Within hybrid DFT (HSE06), orthorhombic In2SnS (space group Pmn21) (on the lattice of In2SnSe) is found to have a density of states within about 0.2 eV of the Fermi energy of 0.084 states/eV per atom.